Calculated properties

α-cristobalite SiO2(101) with 4.9 Q³ silanols/nm², O atom (in C9H17HfN2O3; bonded to 2 O) of the adsorbed product of the step O-Hf(C5H5)(NMe2)2* + O3 → O-Hf(NMe2)2(C5H5O3)* (earlier: HfCp(NMe2)3 binds at O-H and loses NMe2 as HNMe2), surface coverage 0.61 nm⁻²; r2SCAN ΔSCF on r2SCAN+rVV10 geometries (remark: not checked against measurements; the product may have lower forms); initial-state part of the O 1s shift (relative to O bonded to 2 O in gaseous O3) -4.87 eV